Computed values

ωB97X-D3(BJ) predicts that gaseous AuMe(N2) (name: (dinitrogen)(methyl)gold) has an internuclear separation R(Au–C) of 2.023 angstrom, an Au(center)–N(ligand) distance of 2.093 angstrom and an angle between the Au–C and Au–N bonds of 180 °. ωB97X-D3(BJ) predicts that gaseous AuMe(PH3) (name: methyl(phosphine)gold) has an internuclear separation R(Au–C) of 2.065 angstrom, an internuclear separation R(Au–P) of 2.282 angstrom and an angle between the Au–C and Au–P bonds of 180 °.